First-principles data

alpha-AlF3 (space group R-3c), Ta interstitial defect by HSE -> d_NN(Ta–F) at q = -1 1.97 Å, d_NN(Ta–F) at q = -2 2.07 Å
fluorite CaF2, Ta interstitial defect by HSE (remark: this charge state isn't settled) -> d_NN(Ta–F) at q = +5 1.98 Å, d_NN(Ta–F) at q = +4 2.03 Å, d_NN(Ta–F) at q = +3 2.14 Å, d_NN(Ta–F) at q = +2 2.21 Å, d_NN(Ta–F) at q = +1 2.27 Å, d_NN(Ta–F) at q = 0 2.09 Å